Computed values

- MgZnTe2 (space group P-4m2): LDA mean atomic volume 29.5 A^3/atom
- CrMoN2 (space group P-3m1, no. 164), P-3m1-type order, 25% pairs of dissimilar atoms: r2SCAN (remark: doubtful: it includes the strain energy of another functional's geometry) ΔE relative to the Cm configuration -3.937 meV/atom